Calculated properties

Formula, Symmetry, System, Functional, Remark, Result
wurtzite ZnO, -, Zn-site Li, "r²SCAN, against HSE06's band edges", -, "min(E_T − E_V, E_C − E_T) for the deepest defect level 0.37 eV; acceptor level above the VBM 0.37 eV"
ordered Mg0.5Hg0.5Se, No. 122, -, G0W0@r²SCAN (with r²SCAN's spin-orbit coupling added), -, smallest vertical gap minus band gap by single-shot GW including spin-orbit effects 0.00 eV
LiCd2GaTe4, No. 82, -, r²SCAN+rVV10, -, "theoretical smallest direct band-gap energy E_g,dir 1.51 eV"
La2ZnIrO6, P21/c, -, r²SCAN, -, mass per unit volume 8.32 g/cc; decomposition energy (negative if stable) 12 meV/atom; cohesive energy 5.83 eV/atom
ScC, No. 62, dilute S solute, PBEsol, -, heat of solution of sulfur on the carbon sublattice -1.57 eV; E_sol(S_C) at the solubility limit 2.36 eV; volume change per S atom substituting for C 7.8 Å³
Sr3Ac2Sn4, P21/c, -, r²SCAN+rVV10, -, atomic volume 35.4 Å^3/atom
La5Pt4, No. 12, (001) surface plane, RPBE, -, C adsorption energy (RPBE) 3.232 eV; RPBE adsorption energy of CH3 0.44 eV; relative adsorption energy E_ad(C) − E_ad(CH3) at the RPBE level 2.80 eV
CaLa2Sb2, No. 127, -, r²SCAN, -, mean formation energy of a set of vacancies 1.76 eV
ordered CuInSe0.5S1.5, No. 5, Br at an interstitial site, "r²SCAN, against HSE06's band edges", -, "position of the defect's donor level below E_CBM 0.51 eV; min(E_T − E_V, E_C − E_T) for the deepest defect level 0.51 eV"
Pd3Te8, No. 148, (10-11) surface plane, "RPA, on RPBE's structures", -, hydrogen adsorption energy in the random phase approximation 0.41 eV
CrIrSb4C6O6F26, No. 1, -, r²SCAN+rVV10, -, formation energy per atom -1.95 eV/atom
In2SeS2, No. 109, -, G0W0@r²SCAN (with r²SCAN's spin-orbit coupling added), -, theoretical lowest direct G₀W₀ quasiparticle gap including SOC 3.16 eV; smallest vertical gap minus band gap by single-shot GW including spin-orbit effects 0.00 eV
MnCo5Al4, P4/mmm, "(110) surface, slab: large", "learned potential, on a structure that it relaxed and DFT didn't", -, "MLIP adsorption energy of F (MLIP-relaxed structure, no DFT relaxation) -0.874 eV"
Zn3Sb2O8, C2/c, -, r²SCAN, -, net magnetization 0.00 Bohr magnetons per atom
ordered Zr0.75Ti0.25N, No. 166, F at an interstitial site, r²SCAN, -, binding energy of a single interstitial F atom 0.07 eV; V(host + one F atom) − V(host) 11.4 Å³; change in total magnetization of the cell upon insertion of one F atom 0.00 μ_B
scheelite HfGeO4, -, Ge-site In, "r²SCAN, against HSE06's band edges", -, "acceptor level above the VBM 1.09 eV; min(E_T − E_V, E_C − E_T) for the deepest defect level 1.09 eV; defect PL peak position 4.05 eV; classical carrier capture barrier ΔE_b 3.82 eV"
CrB-type LaGa, -, -, r²SCAN+rVV10, -, Wulff shape elongation 1.07; flatness of the equilibrium crystal shape 1.356; fraction of the Wulff shape covered by the predominant {hkl} family 42 %; Wulff-averaged surface energy 0.92 J m-2; energy of formation of a 5 nm nanocrystal -0.472 eV/atom; ECS sphericity 0.89
In7TiAs8S32, I-4, -, r²SCAN+rVV10, -, mass per unit volume 3.39 g/cc; decomposition energy (negative if stable) 113 meV/atom; cohesive energy 3.39 eV/atom
Si3As4, No. 215, -, r²SCAN+rVV10, -, "theoretical smallest direct band-gap energy E_g,dir 0.73 eV"
MgSnO3, R3c, -, HSE06, -, formation energy per atom -2.13 eV/atom
ordered CuAlTe1.5Se0.5, No. 5, -, r²SCAN, -, mass per unit volume 5.16 g/cc; decomposition energy (negative if stable) 14 meV/atom; cohesive energy 3.53 eV/atom
Zr3P, No. 86, (100) surface plane, PBEsol, -, γ_surf 2.08 J m-2
K3SnO3(NH2), No. 2, -, r²SCAN, -, net magnetization 0.00 Bohr magnetons per atom
Ca2Ga2Se2S3, No. 164, -, r²SCAN+rVV10, -, B_0 39 GPa
CeFeB4, No. 55, (211) surface plane, r²SCAN, "on (211), with the saddle 0.24 eV below the gas", energy barrier for dissociating gaseous NH3 on the surface (r²SCAN) 0.00 eV
Cu2BeSiTe4, No. 121, (111) surface plane, r²SCAN+rVV10, may be polar, γ_surf 0.61 J m-2
La2Si3O9, No. 176, -, r²SCAN, -, net magnetization 0.00 Bohr magnetons per atom
CsBaBi, No. 62, -, r²SCAN+rVV10, -, mass per unit volume 5.38 g/cc; decomposition energy (negative if stable) -40 meV/atom; cohesive energy 2.78 eV/atom
MnFeAs, No. 189, -, r²SCAN, -, shear elastic modulus 48 GPa; Young's modulus 121 GPa
VP4, No. 15, -, r²SCAN, -, maximum on-site magnetic moment 1.62 μ_B; magnetization 0.00 T; energy advantage of parallel spin alignment over the best alternative arrangement -145 meV per magnetic atom
ordered CdTe0.8Se0.2, No. 156, -, r²SCANh, -, atomic volume 33.8 Å^3/atom
ZnInPS, R3m, -, HSE06+D3, -, "theoretical smallest direct band-gap energy E_g,dir 1.77 eV; theoretical energy gap including spin-orbit interaction 1.72 eV; mass per unit volume 4.54 g/cc; decomposition energy (negative if stable) 68 meV/atom"